Simulation summary

* Zr3O2 (space group R-3m): r²SCAN calculated band gap 0.0 eV
* GeTaO4 (space group Fmm2): r²SCAN density ρ 7.04 g/cm^3, E_compound − E_competing phases 20 meV atom⁻¹, cohesive energy 6.33 eV/atom
* AgRuO5P (space group No. 19): r2SCAN+rVV10 formation energy -1.5 eV/atom
* Sn2SiO4 (space group C2): r2SCAN+rVV10 formation energy -2.0 eV/atom
* Y6CrTe2 (space group P-62m): r²SCAN elastic shear modulus 32 GPa, Young's modulus 81 GPa
* Bi2Au3Cs3 (space group No. 11): r²SCAN cell volume per atom 42 Å³/atom
* CuSrAsF7 (space group No. 14): r²SCAN largest local moment 0.76 μ_B, saturation magnetic polarisation Js 0.00 T, energetic preference for ferromagnetism over the lowest-lying alternative ordering -1 meV per magnetic atom
* ZrMnOs (space group Imma): r²SCAN density ρ 11.40 g/cm^3, E_compound − E_competing phases 3 meV atom⁻¹, cohesive energy 6.09 eV/atom, electronic DOS g(EF) 0.76 per eV per atom
* Co4CrTi3Si4 (space group No. 6), double counting: fixed, bands: pbesol, kelvin: 600: PBEsol+DMFT at 600 K with a fixed double counting, paramagnetic charge gap of the paramagnetic DMFT solution 0.0 eV, DMFT mass enhancement 1.62, DMFT electronic specific heat coefficient per formula unit 41.1 mJ/(mol K²), largest long-lived local moment along one axis in paramagnetic DMFT 1.28 μ_B, largest instantaneous local magnetic moment along one axis from DMFT 2.38 μ_B
* Fe3Bi (space group P63/mmc), (11-20) surface: r²SCAN surface energy σ 0.8 J/m²
* ZnHfSi2 (space group No. 10): r²SCAN cell volume per atom 16 Å³/atom
* CrB-type manganese monoboride (010) surface: r²SCAN surface energy σ 2.3 J/m²
* Ni2Co5 (space group No. 12): PBEsol+DMFT at 600 K with a fixed double counting, paramagnetic charge gap of the paramagnetic DMFT solution 0.0 eV, DMFT mass enhancement 2.28, DMFT electronic specific heat coefficient per formula unit 113.3 mJ/(mol K²), largest instantaneous local magnetic moment along one axis from DMFT 1.65 μ_B, largest long-lived local moment along one axis in paramagnetic DMFT 0.90 μ_B
* HfGaF7 (space group No. 65): r2SCAN+rVV10 formation energy -3.4 eV/atom
* Mg2CaI6 (space group No. 162): r²SCAN density ρ 4.27 g/cm^3, E_compound − E_competing phases 55 meV atom⁻¹, cohesive energy 2.84 eV/atom
* Ag2CuHf (space group No. 129): r²SCAN formation energy 0.0 eV/atom